Calculations on an H atom (neighbours Zn at 1.68 Å (which has 3 O), Zn at 1.77 Å (3 O), In at 2.44 Å (4 O); nearest O at 2.59 and 2.69 Å) at an O vacancy with one H 2.0 Å away (charge 0; as H on metal; the missing O was bonded to 1 In, 1 Ga and 1 Zn; the metals nearest to the vacant site are Ga at 1.7 Å, In at 2.3 Å, Zn at 2.6 Å, Zn at 2.9 Å and Ga at 3.4 Å) in amorphous oxide with a metal composition of In:Ga:Zn = 2:1:1 with HSE06 on r2SCAN geometries (remark: not checked against measurements; a learned potential made the glass; this form is never the stable one in HSE06) yield an isotropic part of the ¹H hyperfine tensor of 79.2 MHz, a principal hyperfine parameter A_ii of ¹H (smallest in magnitude) of 75.3 MHz, a ¹H hyperfine coupling tensor principal component (intermediate in magnitude) of 76.6 MHz and a ¹H hyperfine coupling tensor principal component (largest in magnitude) of 85.7 MHz.
Calculations on an H atom (neighbours Ga at 1.63 Å (which has 4 O), Ga at 2.00 Å (5 O); nearest O at 2.41 and 2.53 Å) at an O vacancy with one H 4.0 Å away (charge 0; as H on metal; the missing O was bonded to 2 In and 2 Ga; the metals nearest to the vacant site are In at 1.7 Å, Zn at 1.8 Å, Ga at 2.2 Å, Ga at 3.2 Å and Ga at 3.6 Å) in amorphous In-Ga-Zn oxide (In:Ga:Zn = 2:3:1) with LAK on r2SCAN geometries (remark: not checked against measurements; a learned potential made the glass; it may ionize in a larger cell; this form is never the stable one in HSE06) yield an isotropic part of the ¹H hyperfine tensor of 26.7 MHz, a principal hyperfine parameter A_ii of ¹H (smallest in magnitude) of 25.6 MHz, a ¹H hyperfine coupling tensor principal component (intermediate in magnitude) of 26.0 MHz and a ¹H hyperfine coupling tensor principal component (largest in magnitude) of 28.5 MHz.